Computed values

formula	space group	system	method	remark	energy relative to the P63/m structure [meV/atom]
willemite-II Si3N4	I-43d	-	DFT (r2SCAN)	doubtful: it includes the strain energy of another functional's geometry	97.57
phenacite-type trigermanium tetranitride	-	starting from the P63 structure	DFT (PBE)	-	0.00